Calculated properties

Formula  Space group  Functional  Calculated density [g/cm3]  Formation energy with respect to competing phases [meV per atom]
LiTiCl3  R32  r2SCAN+U+rVV10  2.62  27